crystal, space group, system, method, remark, result
CaAuBi, P63/mmc, (10-12) surface, r²SCAN+rVV10, -, electron work function 3.73 eV
Ra2SiO4, C2/m, -, r2SCAN meta-GGA, -, mass per unit volume 7.37 g/cm3; energy above the convex hull of competing phases 71 meV atom⁻¹; crystal binding energy relative to isolated atoms 5.80 eV/atom
AgPdNbO4, Pmna, -, r2SCAN meta-GGA, -, calculated band gap 0.90 eV
BaY3Si2, P-1, -, r2SCAN meta-GGA, -, E_form -0.63 eV/atom
Ti2Ta5Mn, Pn-3m, -, r2SCAN meta-GGA, -, magnetization M 0.00 μB/atom
Li2MnGe, I4/mmm, -, r2SCAN meta-GGA, -, bulk modulus B0 45 GPa
BaZnSi3, Pnma, -, r²SCAN+rVV10, -, V/N 21.4 A^3/atom
MgZn4Te5, R3m, -, HSE06+D3, -, calculated minimum direct band gap 2.45 eV; energy above the convex hull of competing phases 28 meV atom⁻¹
Ba4CoS5, P21/m, -, r2SCAN meta-GGA, -, mass per unit volume 4.37 g/cm3; energy above the convex hull of competing phases 26 meV atom⁻¹; crystal binding energy relative to isolated atoms 4.78 eV/atom
Sc2ZrO5, P1, spin polarisation off, r²SCAN+rVV10, -, E_form -3.78 eV/atom
LuCoC, P4/nmm, -, r2SCAN meta-GGA, -, E_form -0.17 eV/atom
NiGaSbS4, Pmc21, -, r²SCAN+rVV10, -, E_form -0.41 eV/atom
Ti4Mo2Mn7, R-3m, -, DFT (PBEsol), -, mass per unit volume 7.67 g/cm3; energy above the convex hull of competing phases 21 meV atom⁻¹; total DOS at the Fermi energy 1.40 per eV per atom
Mn4Al2B4O12Te (110) surface, I-42m, -, r²SCAN+U, -, ionization potential 5.09 eV
K3MoN3, Cmcm, (100) surface, r2SCAN meta-GGA, -, ionization potential 1.37 eV
Mo2Mn2ZnAl2B2, Cmmm, -, r2SCAN meta-GGA, -, max. atomic moment 3.46 μ_B; saturation magnetization 0.00 T; abs((N_↑ − N_↓)/(N_↑ + N_↓)) at EF 0.00 %; energy gain of the FM state over the most stable alternative spin configuration -36 meV per magnetic atom
BaLa5Ir3, C2/m, -, r2SCAN meta-GGA, -, E_form -0.63 eV/atom
NiMoO3, P-1, -, r2SCAN meta-GGA, -, mass per unit volume 6.52 g/cm3; energy above the convex hull of competing phases 57 meV atom⁻¹; crystal binding energy relative to isolated atoms 5.44 eV/atom
ScMo(BO3)2, C2/c, -, a test of r²SCAN's magnetic order (no splitting calculated), not an altermagnet, average altermagnetic splitting ⟨ΔE⟩ from HSE06 0.000 eV
Ca5Si6O17·6H2O, Cm, -, HSE06 hybrid DFT, -, calculated band gap 6.42 eV
Bi14Fe12MoO42, C2, -, HSE06 hybrid DFT, -, calculated band gap 2.64 eV
In3MoO6, Ia-3, -, r²SCAN+U, -, bulk modulus B0 178 GPa
Cu3PdO4, Pmmm, -, r²SCAN+U, -, shear modulus G 31 GPa; modulus of elasticity 88 GPa
CoNiPt2, P4/mmm, -, r2SCAN meta-GGA, -, V/N 13.2 A^3/atom